formula & symmetry & case & functional & result \\
\hline
MgCd2ZnO4 & Pm & neutral zinc on the cadmium site (ZnCd) (site 2 of 2), 32-atom simulation cell & DFT-r2SCAN & average outward breathing displacement of the defect's nearest neighbours -0.187 Å; maximum atomic displacement in the host lattice 0.234 Å \\
marcasite FeTe2 & Pnnm & (001) surface, 7.7 Å film & DFT-PBEsol & surface energy σ 1.09 J/m^2 \\